Q: What does rVV10 give for a sheet of MoReS3Se (space group Pm) (2 layers)?
A: The cleavage energy is 0.5 J/m^2.

Task: estimate the LDA result for a nanosheet of GaInSe2 (space group P6_3mc, no. 186) (1 layer thick).
Answer: cleavage energy 0.2 J/m^2

Q: What does PBE+D3(BJ) give for a nanosheet of BiI2S2Sb (space group Pmn2_1, no. 31) (1 layer thick)?
A: The cleavage energy is 0.4 J/m^2.

Q: What does LDA give for a nanosheet of boron nitride (BN) (space group Fmm2, no. 42) (1 layer thick)?
A: The cleavage energy is 0.2 J/m^2.

Q: What does PBE+D3(BJ) give for a nanosheet of IIn2Sb (space group P6_3mc, no. 186) (3 monolayers)?
A: The cleavage energy is 0.3 J/m^2.

Q: What does PBE+D3(BJ) give for a nanosheet of SSe3Sn2 (space group Cm, no. 8) (3 monolayers)?
A: The cleavage energy is 0.4 J/m^2.

Q: What does PET-OMat-S+D3(BJ) (machine-learned potential) give for a nanosheet of Hf2S6Zr (space group C2/m, no. 12) (1 layer thick)?
A: The cleavage energy is 0.4 J/m^2.

Q: What does SevenNet-l3i5+D3(BJ) (machine-learned potential) give for a nanosheet of thallous oxide (Tl2O) (space group R-3m, no. 166) (4 monolayers)?
A: The cleavage energy is 0.4 J/m^2.

Task: estimate the PBE+D3(BJ) result for a sheet of CeLaTe6 (space group Amm2) (1 layer) (remark: doubtful).
Answer: cleavage energy 0.5 J/m^2

Task: estimate the PBE+D3(BJ) result for a nanosheet of Pt2SSe3 (space group C2/m, no. 12) (2 monolayers).
Answer: cleavage energy 0.7 J/m^2

Q: What does rVV10 give for a nanosheet of B2CTe (space group R3m, no. 160) (1 layer thick)?
A: The cleavage energy is 0.6 J/m^2.

Q: What does PBE+D3(BJ) give for a nanosheet of Mo2S6W (space group Cm, no. 8) (2 monolayers)?
A: The cleavage energy is 0.6 J/m^2.